LDA gives WSnHfSe6 (P3m1) (remark: doubtful: it includes the strain energy of another functional's geometry) a heat of formation of -0.6 eV/atom.
GGA-PBE gives Ca2WTeO8 (I-4) (remark: doubtful: it includes the strain energy of another functional's geometry) a heat of formation of -2.2 eV/atom.
MACE-MPA-0 (machine-learned potential) predicts that TiMoN2 (R-3m) has a heat of formation of -1.0 eV/atom.
MS2 predicts that WMoSSe3 (P3m1) (remark: doubtful: it includes the strain energy of another functional's geometry) has a heat of formation of -0.7 eV/atom.
r²SCAN gives Sn3CO8 (Cmmm) (remark: doubtful: it includes the strain energy of another functional's geometry) a heat of formation of -1.0 eV/atom.
GGA-PBE predicts that Sn2Ge2C (Cm) has a heat of formation of 0.5 eV/atom.
PBE+U gives CsCoTlF6 (Imma) a heat of formation of -2.5 eV/atom.
GGA-PBEsol gives MgAl4ZrN6 (Cm) a heat of formation of -1.4 eV/atom.
optB88-vdW predicts that LiLaZn4Ge4 (P4mm) has a heat of formation of -0.2 eV/atom.
PBE+U gives V8Mn2O15F5 (Amm2) a heat of formation of -2.6 eV/atom.
BLYP gives Ba4CaZr5O15 (Cmmm) (remark: doubtful: it includes the strain energy of another functional's geometry) a heat of formation of -3.5 eV/atom.
MACE-MPA-0+D3(BJ) (machine-learned potential) predicts that GaAlN2 (Pmn2_1) has a heat of formation of -1.1 eV/atom.
vdW-DF2 predicts that Sc3In2Al3N8 (Cm) (remark: doubtful: it includes the strain energy of another functional's geometry) has a heat of formation of -1.1 eV/atom.
GGA-PBEsol gives Co5Pd (R32) a heat of formation of 0.1 eV/atom.
LDA predicts that Sc4AlInN6 (C2/m) (remark: doubtful: it includes the strain energy of another functional's geometry) has a heat of formation of -1.8 eV/atom.
GGA-PBE gives Cu2OS (P2_1/m) (remark: doubtful: it includes the strain energy of another functional's geometry) a heat of formation of -0.2 eV/atom.